Computed values

Crystal & System & Method & Remark & Result \\
\hline
bare C54-TiSi$_2$(001) slab & reaction C2H5O* → C2H4 + OH* at a full inhibitor layer of ethanol (bound by EtOH → C2H5O* + H*; 5.1 per nm²), surface cell area 1.57 nm² & transition-state theory on optB88-vdW//r2SCAN+rVV10 & r2SCAN+rVV10 missed its lab check on layers' densities and losses; a lower path may exist; the slab has a lower form & activation energy of the forward reaction from the local Arrhenius slope at 250 °C 1.45 eV; log10 of the forward rate constant in s⁻¹ at 250 °C -1.1; decadic logarithm of the reverse reaction rate constant, k in s⁻¹, at 250 °C 5.2 \\
bare TiN(100) & reaction C3H7Cl2Si* + H2 → C3H8Cl2Si + H* at a full inhibitor layer of trichloro(propyl)silane (bound by Si(nPr)Cl3 → SiC3H7Cl2* + Cl*; 1.7 per nm²), 1.78 nm² cell, gas at 10 Pa & transition-state theory on r2SCAN+rVV10 & this method missed its lab check on layers' densities and losses & Arrhenius parameter E$_a$ for the rate constant from the adsorbed state at 250 °C 1.20 eV; log10 of the prefactor of the reaction from the adsorbed state in s⁻¹ at 250 °C 12.2; log10 of the rate constant from the adsorbed state in s⁻¹ at 250 °C 0.7; decadic logarithm of the reverse reaction rate constant, k in s⁻¹, at 250 °C 8.3; −k$_B$ d ln k$_{des}$/d(1/T) of the gaseous product at 250 °C 1.40 eV; log10 of the pre-exponential factor for product desorption in s⁻¹ at 250 °C 17.6 \\
bare Ru(0001) & reaction Hf(NMe2)4 → C8H23HfN4* + H* (by C-H scission; Hf(NMe2)4 = tetrakis(dimethylamido)hafnium) at a full inhibitor layer of (dimethylamino)dimethyl(octyl)silane (bound by SiMe2(nOct)(NMe2) → SiC12H28N* + ½ H2; 1.9 per nm²), less one molecule per cell,, 1.57 nm² cell & optB88-vdW//r2SCAN+rVV10 & not checked against measurements; the inhibitors move aside, over an unknown barrier; the reference layer relaxed to a lower form & reaction energy before product desorption, relative to the separated reactants -0.77 eV \\
AlN(0001), with NH2 on three in four of the top Al atoms and NH3 on the rest, carrying the product of N-H* + Ru(acac)2(CO)2 → N-Ru(acac)(CO)2* + Hacac & reaction Ru(acac)(CO)2* + H2 → RuH(CO)2* + Hacac, 1.00 nm² cell & HSE06-D3(BJ)//r2SCAN+rVV10 & not checked against measurements; the polar slab has an unscreened field; the precursor's own reaction is doubtful & reaction energy before product desorption, relative to the separated reactants -0.58 eV; overall reaction energy, separated reactants to separated products 0.21 eV; energy cost of desorbing the volatile by-product 0.79 eV \\
clean W(110) & tris(cyclopentadienyl)lanthanum adsorbed on a full inhibitor layer of butanethiol (bound by BuSH → C4H9S* + ½ H2; 6.1 per nm²), less one molecule per cell,, lateral cell area 1.48 nm², under 10 Pa of gas & transition-state theory on rev-vdW-DF2//r2SCAN+rVV10 & not checked against measurements; the reference layer relaxed to a lower form; with estimated vibrations & log10 of the equilibrium fractional coverage by the intact molecule at 250 °C, ignoring reactions -7.8 \\
amorphous SiO$_2$ surface with an OH density of 4.1 nm⁻² & reaction O-H* + Mo(MeCp)(CO)2(NO) → O-Mo(CO)2(NO)* + MeCpH (Mo(MeCp)(CO)2(NO) = dicarbonyl(methylcyclopentadienyl)(nitrosyl)molybdenum) at a full inhibitor layer of acetic acid (bound by AcOH + OH* → C2H3O2* + H2O; 3.4 per nm²), less one molecule per cell,, lateral cell area 1.45 nm², under 10 Pa of gas & transition-state theory on ωB97M-V//r2SCAN+rVV10 & not checked against measurements; a higher saddle may lie on the way; an unconfirmed saddle; one patch of a glass that a learned potential made; the slab has a lower form; with estimated vibrations & log10 of the rate constant from the adsorbed state in s⁻¹ at 250 °C -6.0 \\
bare Cu(111) & reaction Ru(tmm)(CO)3 → Ru(tmm)(CO)2* + CO* (Ru(tmm)(CO)3 = tricarbonyl(trimethylenemethane)ruthenium) at a full inhibitor layer of imidazole (bound by imidazole → C3H3N2* + ½ H2; 6.1 per nm²), 1.48 nm² cell & rev-vdW-DF2//r2SCAN+rVV10 & not checked against measurements; a higher saddle may lie on the way; a surface atom is drawn up, over an unknown barrier; from a constrained structure, not a true saddle & energy of the transition state with respect to the separated reactants 2.25 eV; barrier height measured from the adsorbed state 2.64 eV; TS energy on the inhibited surface relative to that on the uninhibited surface, each at its best site 2.30 eV \\
Si(100)-(2×1), with one NH2 and one H on each dimer, and every NH2 on the same side of the row & reaction Si-H* + Ru(EtCp)2 → Si-Ru(EtCp)* + EtCpH (Ru(EtCp)2 = bis(ethylcyclopentadienyl)ruthenium) at a full inhibitor layer of butanethiol (bound by BuSH + NH2* → C4H9S* + NH3; 3.4 per nm²), less one molecule per cell,, 1.18 nm² cell & HSE06-D3(BJ)//r2SCAN+rVV10 & not checked against measurements; a spectator ligand has slipped on or left its metal; an unconfirmed saddle & energy of the transition state with respect to the separated reactants 1.36 eV \\